DFT results

compound; space group; system; method; remark; result
CrF3; Fddd, orthorhombic; -; r2SCAN+rVV10; -; magnetic moment per atom 0.75 μB per atom
PtPdBr4; P42/m, tetragonal; -; r2SCAN+rVV10; -; magnetic moment per atom 0.00 μB per atom
NbNaS2; P63/mmc, hexagonal; -; HSE06 hybrid DFT; -; theoretical smallest direct band-gap energy Eg,dir 1.72 eV
YPtIn; Pnma; no spin; r2SCAN meta-GGA; -; "ρ 10.13 g/cm³; E_coh 5.17 eV atom⁻¹; DOS at the Fermi level 0.49 per eV per atom"
CuGe; P63/mmc; -; r2SCAN+rVV10; -; theoretical VBM–CBM gap 0.00 eV
Sc2MnLuNaF12; P1, triclinic; -; r2SCAN meta-GGA; the magnetic order is undecided; "maximum on-site magnetic moment 4.36 μ_B; Js 0.31 T"
GeSiF8; P-421m, tetragonal; -; r2SCAN+D4; -; average volume per atom 15.0 A^3/atom
TlKOF2; P4/mmm, tetragonal; -; HSE06 hybrid DFT; -; theoretical VBM–CBM gap 1.39 eV
Lu2O2IF; P4/nmm; -; HSEsol; -; theoretical VBM–CBM gap 4.08 eV
tetragonal CoSe; P4/nmm; -; r2SCAN meta-GGA; -; "maximum on-site magnetic moment 1.66 μ_B; Js 0.00 T; magnitude of the spin polarization at the Fermi level 0.0 %; energy advantage of parallel spin alignment over the best alternative arrangement -72.6 meV per magnetic atom"
Bi2GdI4Br; P21/m, monoclinic; -; HSE06 hybrid DFT; -; theoretical smallest direct band-gap energy Eg,dir 1.78 eV
KLi2VS4; I-42m; -; HSE06 hybrid DFT; -; theoretical smallest direct band-gap energy Eg,dir 2.30 eV
CrBaSb3; Cmcm, orthorhombic; -; DFT (PBE); -; "ρ 6.01 g/cm³; energy above the convex hull of competing phases 117 meV per atom; E_coh 3.15 eV atom⁻¹; DOS at the Fermi level 0.36 per eV per atom"
Ag2NaF3; R-3m, rhombohedral; -; r2SCAN meta-GGA; -; formation enthalpy -1.76 eV atom⁻¹
ZnHgS2; I-42d, tetragonal; -; HSE06 hybrid DFT; -; theoretical VBM–CBM gap 1.63 eV
FeNaP; P4/nmm, tetragonal; double counting: fixed, kelvin: 600; PBEsol+DMFT at 600 K with a fixed double counting, paramagnetic; -; "theoretical paramagnetic-phase band gap from dynamical mean-field theory 0.0 eV; mass renormalisation factor within DMFT 1.8; DMFT electronic specific heat coefficient per formula unit 7.1 mJ/(mol K²); largest dynamically screened local magnetic moment along a single axis in the paramagnetic phase (DMFT) 0.6 μ_B; largest DMFT instantaneous on-site magnetic moment (z component) 1.94 μ_B"